{"compound": "SrHf(AsO4)2", "space_group": "P-3", "method": "DFT-r2SCAN", "m*_DOS (electrons) [m₀]": 0.56, "effective density of states in the conduction band at 300 K [per cm³]": 1.1e+19, "ΔE to next CB [eV]": 0.39, "effective mass of holes [m₀]": 4.3, "hole density-of-states effective mass [m₀]": 5.2, "effective density of states for holes at T = 300 K [per cm³]": 3e+20}
{"compound": "CuBr2·4H2O", "space_group": "P21/c", "method": "r2SCAN+U+rVV10", "Cu 3d PDOS per atom integrated over occupied states": 9.3, "occupied Cu 3d band center relative to the valence band maximum [eV]": -3.57, "O 2p PDOS per atom integrated over occupied states": 5.0, "occupied O 2p band center relative to the valence band maximum [eV]": -5.20, "H 1s PDOS per atom integrated over occupied states": 0.4, "occupied H 1s band center relative to the valence band maximum [eV]": -7.92}
{"compound": "NbVGe4", "space_group": "C2/m", "method": "DFT-r2SCAN", "plasma frequency ω_p [eV]": 4.89, "root-mean-square Fermi velocity [×10⁵ m/s]": 6.44, "product of resistivity and mean free path [×10⁻¹⁶ Ω m²]": 13.9, "minimum plasma frequency [eV]": 3.95, "ω_p,max [eV]": 5.31, "ρλ product along the best axis [×10⁻¹⁶ Ω m²]": 12.0}
{"compound": "Gd3WB7", "space_group": "Cmcm", "method": "DFT-r2SCAN", "rigidity modulus [GPa]": 143, "modulus of elasticity [GPa]": 334, "Poisson ratio": 0.17, "crystallographic density D_x [g cm⁻³]": 9.04, "bulk modulus of elasticity [GPa]": 168, "universal anisotropy": 0.13}
{"compound": "orthoferrite SmFeO3", "method": "r2SCAN+U", "single-crystal elastic constant C11 [GPa]": 279, "single-crystal elastic constant C12 [GPa]": 139, "single-crystal elastic constant C13 [GPa]": 146, "single-crystal elastic constant C22 [GPa]": 295, "single-crystal elastic constant C23 [GPa]": 133, "single-crystal elastic constant C33 [GPa]": 303}
{"compound": "V(PO4)(OH)", "space_group": "C2/c", "method": "r2SCAN+U", "μ_V [μB]": 0.83}
{"compound": "Ca3In2Ga", "space_group": "P-3m1", "method": "DFT-r2SCAN", "remark": "metallic, and in good metals electrons carry most of the heat", "bulk-to-shear modulus ratio": 1.62, "P-wave velocity V_P [km s⁻¹]": 4.08, "v_t [km s⁻¹]": 2.37, "mean acoustic wave velocity [km s⁻¹]": 2.63, "Debye temperature [K]": 261, "minimum lattice thermal conductivity [W/mK]": 0.55}
{"compound": "CdInPS", "space_group": "R3m", "method": "r2SCAN+rVV10", "pressure derivative of the band gap [meV/GPa]": 56.3, "computed hydrostatic deformation potential of the gap (dE_g/dlnV) [eV]": -3.75, "computed direct band gap deformation potential ∂E_g,dir/∂ln V [eV]": -3.75, "bulk modulus of elasticity [GPa]": 66.5}
{"compound": "Y8IrGe3Te4", "space_group": "R-3m", "method": "r2SCAN+rVV10", "electric field gradient V_zz at Ge [×10²¹ V/m²]": -1.48, "EFG asymmetry (Ge)": 0.95, "absolute value of eQV_zz/h at the germanium nucleus [MHz]": 6.99, "highest zero-field quadrupole resonance frequency of the Ge nuclei [MHz]": 1.08}
{"compound": "CsICl3", "space_group": "I4/mmm", "method": "r2SCAN+rVV10", "m*_DOS (electrons) [m₀]": 11, "effective density of states in the conduction band at 300 K [per cm³]": 8.7e+20, "ΔE to next CB [eV]": 0.00, "effective mass of holes [m₀]": 0.47, "hole density-of-states effective mass [m₀]": 2.6, "effective density of states for holes at T = 300 K [per cm³]": 1e+20}
{"compound": "Hf5Rh4Cu", "space_group": "P4/mmm", "method": "DFT-r2SCAN", "N(E_F) with SOC [per eV per atom]": 0.79, "atomisation energy per atom including spin-orbit effects [eV/atom]": 6.24}
{"compound": "C20H28CoN4O12", "space_group": "P-1", "method": "r2SCAN+rVV10", "C 2p PDOS per atom integrated over occupied states": 2.5, "occupied C 2p band center relative to the valence band maximum [eV]": -5.77, "O 2p PDOS per atom integrated over occupied states": 4.9, "occupied O 2p band center relative to the valence band maximum [eV]": -4.64}